DFT results

We ran DD-r2SCAN + one-dimensional multiphonon theory with HSE06 coupling on a vacancy of Al in θ-Al2O3 [C2/m] (on the Al site with 4 O neighbours at a mean 1.77 Å, net spin 3 μB at charge 0 and 2 μB at charge -1) (remark: the spin is unsure; from an extrapolated curve; near or past the s-wave limit, so it only shows fast capture; such values missed their lab check badly, and real capture can be far faster) and found that its direct multiphonon hole capture cross-section at room temperature, charge state -1 is 3.2e-14 cm². We ran PBE0-D3(BJ)/SMD//B3LYP-D4 on the aqueous-phase reaction of H2O with SiH(SiH₃)₂-SiH₃ (Si cluster model) that breaks the Si-Si bond (adduct-free direct route in pure H₂O, 2 explicit waters in addition to the reactants) (remark: this method missed its lab check; the change with temperature is unreliable) and found that its log10 of the Eyring rate constant per bond (s⁻¹) in pure water at 80 °C is -10.3 and its log10 of the Eyring rate constant per bond (s⁻¹) in pure water at 160 °C is -7.5. When an In atom (bonded to 5 O and 1 H; to 6 O without the defect; 2.17 Å from the defect) at an O vacancy holding two H (charge 0; as two H on metals; the missing O was bonded to 3 In and 1 Ga; nearest metals Ga at 1.8 Å, In at 2.3 Å, In at 2.4 Å, In at 2.5 Å and In at 3.6 Å) in amorphous indium gallium zinc oxide with an atomic ratio of In:Ga:Zn = 10:1:1 is calculated with LAK on r2SCAN geometries (remark: such values missed their lab check, which had only other elements; a learned potential made the glass; includes a lasting rearrangement of the glass), the QCC C_Q for In-115 is -177 MHz. We ran DD-r2SCAN on Pd on Al's site in wurtzite AlN [P63mc] (net spin 3 μB at charge 0 and 2 μB at charge -1) (remark: such barriers missed their lab check, and real ones can be far lower) and found that its Marcus barrier for hole capture in charge state -1 is 2.35 eV.